Calculated properties

cubic Sc2Ir6B (Fm-3m, No. 225), substitutional Nb impurity at the Sc site, 1 of 8 replaced by N12 => ΔE_sub 0.13 eV
(100) tetragonal SrPdSi3 surface (I4mm, No. 107), 6.4 Å thin film by DFT-r2SCAN => workfunction 3.82 eV